Computed values

DFT (PBEsol) predicts that Ge at the Co position in NiCo2S4 (space group I4_1/amd) (1 in 8) has an energy of substitution of 0.95 eV.
DFT-LDA gives Sn7GeSi4C4 (space group Cm) a mean density of states in a window of roughly ±0.4 eV centred on E_F of 0.339 states/eV per atom.
DFT (PBE) predicts that Zr3Cu4Si2 (space group P-62m) (remark: doubtful: it includes the strain energy of another functional's geometry) has a formation energy per atom of -0.54 eV atom⁻¹.
DFT (PBE) predicts that the (010) surface of MgZn2O3 (space group Imm2) (19.6 Å film) has an ionization energy of 6.12 eV.